Compound, Space group, Method, Result
trigonal Ga2CoRh3, "P-3m1, #164", HSE06, density of states within about 0.2 eV of the Fermi energy 0.175 states/eV per atom; DOS spin polarization near EF -7.84 %; largest on-site spin moment 2.396 μ_B
trigonal Co2Ge2Si, "P-3m1, #164", HSE06, minimum optical phonon frequency ω_min at the Γ point (imaginary modes negative) 147.3 1/cm
trigonal Bi2MgO6, "P-31m, #162", EV93, average electron effective mass 0.22 m_e
monoclinic TiZnF6, "C2/m, #12", PET-MAD-S 1.6 (machine-learned potential), minimum optical phonon frequency ω_min at the Γ point (imaginary modes negative) -26.77 1/cm